With rev-vdW-DF2, we obtain for Cu₅Bi intermetallic (#12) a mean density of states in a window of roughly ±0.2 eV centred on EF of 0.289 states/eV per atom.
Calculations on YRhIn₂ intermetallic (#63) (+1.6% biaxial strain in the (100) plane, other dimensions held) with HSE06 yield a mean density of states in a window of roughly ±0.2 eV centred on EF of 0.467 states/eV per atom, an energy difference ΔE with respect to the unstrained lattice of 6.464 meV per atom and an avg. in-plane stress (+ = tension) of 2.893 GPa.